Q: What does r2SCAN+rVV10 give for Hf₂Te₅ in P2₁/m, no. 11?
A: The volumetric mass density is 7.44 g/cm3, the energy relative to competing phases is 58 meV atom⁻¹, the cohesive energy is 4.49 eV/atom and the DOS(EF) is 0.03 per eV per atom.

Task: estimate the r²SCAN result for PON in C2, no. 5.
Answer: bulk modulus B0 189 GPa
When PON (cristobalite-type, I-42d) is measured, the bulk modulus is 80 GPa (298 K, rough Birch-Murnaghan fit to all P-V data, including above the 12-20 GPa transition, synchrotron X-ray diffraction compression).

Task: estimate the r2SCAN+U result for Tl2NiGeO5 in P1.
Answer: mean atomic volume 14.7 Å³/atom

Task: estimate the r²SCAN result for HfInAuF₆ in P-1, no. 2.
Answer: formation energy -3.07 eV/atom

Task: estimate the r²SCAN result for Zr₂SbON₃ in P-3m1, no. 164.
Answer: net spin moment 0.00 μ_B/atom

Task: estimate the r2SCAN+rVV10 result for Fe2SBr2 in F222.
Answer: net spin moment 0.00 μ_B/atom

Task: estimate the r²SCAN result for Ni₂NbHf in Pmmn, no. 59.
Answer: volumetric mass density 10.60 g/cm3, cohesive energy 5.82 eV/atom and DOS(EF) 0.785 per eV per atom

Q: What does the learned potential PET-MAD, at its own relaxed structure and not DFT's give for Ga₂MgO₂ in Ibam, no. 72?
A: The mean atomic volume of the MLFF-optimized structure is 13.79 Å³/atom, the formation energy ΔEf with structures relaxed and evaluated by a machine-learned interatomic potential is -1.527 eV/atom and the ML-potential decomposition energy (negative if stable, all structures relaxed with the same potential) is 387 meV atom⁻¹.